Calculated properties

crystal & space group & system & theory & remark & surface energy γ [J m-2] \\
\hline
NaAgMgSnO$_4$(101) surface & P2$_1$/c & - & r2SCAN+rVV10 & - & 1.04 \\
cubic perovskite rubidium tantalate(310) surface & - & - & r²SCAN & - & 0.76 \\
GeSiB$_5$(001) surface & C2 & - & r²SCAN & - & 2.50 \\
Pd$_4$Sb(10$\bar{1}$1) surface & R$\bar{3}$m & - & r²SCAN & - & 1.26 \\
Hf3Zr9O23 & P1 & (021) surface & r²SCAN & - & 1.17 \\
Dy$_2$O$_3$ (dysprosium oxide) & Pbcn & (001) surface & r²SCAN & - & 1.37 \\
CaW$_6$O$_{12}$(10$\bar{1}$1) surface & R$\bar{3}$ & - & r²SCAN & - & 0.63 \\
InPt4Sm (331) & F-43m, cubic & - & r²SCAN & - & 1.43 \\
B2 YZn(110) surface & - & - & r²SCAN & - & 1.17 \\
CoSb$_2$ (cobalt diantimonide) & P2$_1$/c & (001) surface & r²SCAN & - & 0.81 \\
Pt4Be & I4/m & (110) surface & r²SCAN & - & 1.59 \\
PrAlO$_3$ (praseodymium aluminate) & Imma & (121) surface & r²SCAN & - & 1.57 \\
K$_2$NH$_2$(110) surface & C2 & - & r2SCAN+rVV10 & - & 0.14 \\
(H$_3$O)UO$_2$(HSeO$_3$)(SeO$_4$) & P2$_1$/c & (10$\bar{1}$) surface & r2SCAN+D4 & perhaps lowered by a distortion & 0.29 \\
CuAu$_7$(112) surface & I4/mmm & - & r²SCAN & - & 1.00 \\
VP$_2$ (vanadium diphosphide) & I4/mcm & (213) surface & r²SCAN & - & 1.17 \\
Ni11Fe2O14 & P-1 & (-114) surface & r²SCAN & - & 1.06 \\
Zr$_2$N(001) surface & I4$_1$/amd & - & r²SCAN & - & 1.83 \\
Mn2Ni4InGa & P4/mmm & (001) surface & r²SCAN & - & 1.88 \\
IrPt$_3$Si$_2$(110) surface & P$\bar{4}$m2 & - & r²SCAN & - & 2.08 \\
GeSi3O & P3 & (11-20) surface & r²SCAN & may be polar & 1.36 \\
LiHfAl2 & Fm-3m & (110) surface & PBEsol & - & 1.29 \\
Ti7Ru3Pt6N3 & Pm-3m & (210) surface & r²SCAN & - & 2.63 \\
CaSc$_3$O$_5$(131) surface & Cmcm & - & r²SCAN & - & 1.20 \\